Calculated properties

compound  system  functional  remark  result
gaseous Y(iPr)Cl2  name: dichloro(isopropyl)yttrium  binary-encounter-Bethe (BEB) theory on G0W0 levels//ωB97X-D3(BJ)  not checked against measurements  σ_max (total electron-impact ionization) 20.7 Å²; position of the maximum in the electron ionisation cross-section 68 eV
gaseous BMe2(PH3)  name: dimethyl(phosphine)boron  binary-encounter-Bethe (BEB) theory on Hartree-Fock orbitals with an ωB97M-V threshold  this method missed its lab check  σ_max (total electron-impact ionization) 13.3 Å²
gaseous MoMeCl2  name: dichloro(methyl)molybdenum  binary-encounter-Bethe (BEB) theory on G0W0 levels//ωB97X-D3(BJ)  not checked against measurements  σ_max (total electron-impact ionization) 15.8 Å²; position of the maximum in the electron ionisation cross-section 68 eV
gaseous CrOF4  name: tetrafluorooxochromium  binary-encounter-Bethe (BEB) theory on G0W0 levels//ωB97X-D3(BJ)  not checked against measurements  σ_max (total electron-impact ionization) 9.34 Å²; position of the maximum in the electron ionisation cross-section 118 eV
gaseous ScCl3(NMe3)  name: trichloro(trimethylamine)scandium  binary-encounter-Bethe (BEB) theory on Hartree-Fock orbitals with an ωB97M-V threshold  not checked against measurements  σ_max (total electron-impact ionization) 21.8 Å²; position of the maximum in the electron ionisation cross-section 75 eV
gaseous SnF2(OH)2  name: difluorodihydroxotin  binary-encounter-Bethe (BEB) theory on G0W0 levels//ωB97X-D3(BJ)  this method missed its lab check  σ_max (total electron-impact ionization) 9.18 Å²
gaseous InMe2(OAc)  name: (acetato)dimethylindium  binary-encounter-Bethe (BEB) theory on G0W0 levels//ωB97X-D3(BJ)  this method missed its lab check  σ_max (total electron-impact ionization) 18.7 Å²
gaseous SiF2(OtBu)  name: (tert-butoxo)difluorosilicon  binary-encounter-Bethe (BEB) theory on Hartree-Fock orbitals with an ωB97M-V threshold  this method missed its lab check  σ_max (total electron-impact ionization) 15.2 Å²
gaseous NFBr2  name: dibromofluoroamine  binary-encounter-Bethe (BEB) theory on Hartree-Fock orbitals with an ωB97M-V threshold  this method missed its lab check  σ_max (total electron-impact ionization) 9.78 Å²
gaseous Mo(NtBu)2H  name: bis(tert-butylimido)hydridomolybdenum  binary-encounter-Bethe (BEB) theory on G0W0 levels//ωB97X-D3(BJ)  not checked against measurements  σ_max (total electron-impact ionization) 34.5 Å²; position of the maximum in the electron ionisation cross-section 72 eV
gaseous TiF2(NH2)  name: amidodifluorotitanium  binary-encounter-Bethe (BEB) theory on G0W0 levels//ωB97X-D3(BJ)  not checked against measurements  σ_max (total electron-impact ionization) 8.69 Å²; position of the maximum in the electron ionisation cross-section 97 eV
gaseous SrCp2  name: bis(cyclopentadienyl)strontium  binary-encounter-Bethe (BEB) theory on Hartree-Fock orbitals with an ωB97M-V threshold  this method missed its lab check  σ_max (total electron-impact ionization) 25.6 Å²
gaseous Zn(NEtMe)  name: (ethylmethylamido)zinc  binary-encounter-Bethe (BEB) theory on G0W0 levels//ωB97X-D3(BJ)  this method missed its lab check  σ_max (total electron-impact ionization) 14.8 Å²
gaseous TaCl4(NHMe)  name: tetrachloro(methylamido)tantalum  binary-encounter-Bethe (BEB) theory on G0W0 levels//ωB97X-D3(BJ)  not checked against measurements  σ_max (total electron-impact ionization) 23.6 Å²; position of the maximum in the electron ionisation cross-section 70 eV
gaseous ZrCl4(NHMe2)  name: tetrachloro(dimethylamine)zirconium  binary-encounter-Bethe (BEB) theory on G0W0 levels//ωB97X-D3(BJ)  not checked against measurements  σ_max (total electron-impact ionization) 26.5 Å²; position of the maximum in the electron ionisation cross-section 71 eV
gaseous B(CO)  name: carbonylboron  binary-encounter-Bethe (BEB) theory on Hartree-Fock orbitals with an ωB97M-V threshold  this method missed its lab check  σ_max (total electron-impact ionization) 4.58 Å²
gaseous COS  name: carbonyl sulfide  binary-encounter-Bethe (BEB) theory on G0W0 levels//ωB97X-D3(BJ)  this method missed its lab check  σ_max (total electron-impact ionization) 6.21 Å²
gaseous ZrCl(OH)3  name: chlorotrihydroxozirconium  binary-encounter-Bethe (BEB) theory on G0W0 levels//ωB97X-D3(BJ)  not checked against measurements  σ_max (total electron-impact ionization) 14.1 Å²; position of the maximum in the electron ionisation cross-section 82 eV
gaseous AlCpMe2  name: (cyclopentadienyl)dimethylaluminium  binary-encounter-Bethe (BEB) theory on G0W0 levels//ωB97X-D3(BJ)  this method missed its lab check  σ_max (total electron-impact ionization) 21.9 Å²
gaseous MeNO2  name: nitromethane  binary-encounter-Bethe (BEB) theory on G0W0 levels//ωB97X-D3(BJ)  this method missed its lab check  σ_max (total electron-impact ionization) 7.50 Å²
gaseous AsH2(NMe2)  name: (dimethylamino)arsine  binary-encounter-Bethe (BEB) theory on G0W0 levels//ωB97X-D3(BJ)  this method missed its lab check  σ_max (total electron-impact ionization) 13.4 Å²
gaseous GaF3(NHMe2)  name: (dimethylamine)trifluorogallium  binary-encounter-Bethe (BEB) theory on G0W0 levels//ωB97X-D3(BJ)  this method missed its lab check  σ_max (total electron-impact ionization) 14.0 Å²
gaseous SnMe(NMe2)3  name: tris(dimethylamido)(methyl)tin  binary-encounter-Bethe (BEB) theory on G0W0 levels//ωB97X-D3(BJ)  this method missed its lab check  σ_max (total electron-impact ionization) 33.9 Å²
gaseous GeMe3(OSiMe3)  name: trimethyl(trimethylsiloxy)germane  binary-encounter-Bethe (BEB) theory on Hartree-Fock orbitals with an ωB97M-V threshold  this method missed its lab check  σ_max (total electron-impact ionization) 24.8 Å²
gaseous Co(EtCp)(OH)  name: (ethylcyclopentadienyl)(hydroxo)cobalt  binary-encounter-Bethe (BEB) theory on Hartree-Fock orbitals with an ωB97M-V threshold  not checked against measurements; its ionization threshold is unsure  σ_max (total electron-impact ionization) 19.7 Å²; position of the maximum in the electron ionisation cross-section 82 eV
gaseous MoCl4(OEt)  name: tetrachloro(ethoxo)molybdenum  binary-encounter-Bethe (BEB) theory on G0W0 levels//ωB97X-D3(BJ)  not checked against measurements  σ_max (total electron-impact ionization) 26.1 Å²; position of the maximum in the electron ionisation cross-section 72 eV
gaseous LaH3  name: lanthanum trihydride  binary-encounter-Bethe (BEB) theory on G0W0 levels//ωB97X-D3(BJ)  not checked against measurements  σ_max (total electron-impact ionization) 8.70 Å²; position of the maximum in the electron ionisation cross-section 52 eV
gaseous MnBr(CO)4  name: bromotetracarbonylmanganese  binary-encounter-Bethe (BEB) theory on G0W0 levels//ωB97X-D3(BJ)  not checked against measurements  σ_max (total electron-impact ionization) 19.5 Å²; position of the maximum in the electron ionisation cross-section 89 eV
gaseous WOI2  name: diiodooxotungsten  binary-encounter-Bethe (BEB) theory on G0W0 levels//ωB97X-D3(BJ)  not checked against measurements  σ_max (total electron-impact ionization) 17.2 Å²; position of the maximum in the electron ionisation cross-section 60 eV
gaseous BeMe2  name: dimethylberyllium  binary-encounter-Bethe (BEB) theory on Hartree-Fock orbitals with an ωB97M-V threshold  this method missed its lab check  σ_max (total electron-impact ionization) 8.08 Å²
gaseous SnCl3(NH2)  name: amidotrichlorotin  binary-encounter-Bethe (BEB) theory on G0W0 levels//ωB97X-D3(BJ)  this method missed its lab check  σ_max (total electron-impact ionization) 16.1 Å²
gaseous SiMe(SiH3)  name: methyl(silyl)silicon  binary-encounter-Bethe (BEB) theory on Hartree-Fock orbitals with an ωB97M-V threshold  this method missed its lab check  σ_max (total electron-impact ionization) 11.5 Å²